DFT results

Task: estimate the GGA-PBE result for the (001) surface of Ni in Fm-3m (7.0 Å film).
Answer: mean nearest-neighbour (NN) spacing 2.444 angstrom, film thickness measured between the outermost atomic centers 5.178 angstrom and shortest nearest-neighbor distance 2.444 angstrom

Q: What does GGA-PBEsol give for substitutional Ga on the Sn site (Ga_Sn) in Ge7Sn in R3m, #160 (1 of 4 replaced)?
A: The substitution energy E_sub is -0.2 eV.

Task: estimate the RPBE result for rocksalt lead monotelluride (001) (t_film = 9.8 Å).
Answer: E_vac − E_VBM 4.5 eV
In experiments on PbTe (Fm-3m), the ionisation energy is 5 eV (photoemission threshold).

Q: What does PET-MAD-S 1.6 (machine-learned potential) give for Ge5Si3Sn4 in Cm, #8?
A: The aggregate compressional wave velocity VP is 4.513 km/s, the polycrystalline shear wave velocity is 2.534 km/s and the Debye temperature (elastic) is 283.4 K.